Calculated properties

Task: estimate the LAK on r2SCAN geometries result for an O atom (bonded to 3 In; 3.35 Å from the defect) at an O vacancy with one H 4.1 Å away (charge -1; as H on metal; the missing O was bonded to 3 In and 1 Ga; the metals nearest to the vacant site are In at 1.6 Å, In at 1.7 Å, In at 2.5 Å, In at 3.3 Å and In at 3.4 Å) in amorphous In-Ga-Zn oxide (In:Ga:Zn = 4:1:1) (remark: such values missed their lab check; a learned potential made the glass; it may ionize in a larger cell; metals trap two of the electrons, and in HSE06 such forms are almost never as stable as charge +1).
Answer: ¹⁷O C_Q 4.76 MHz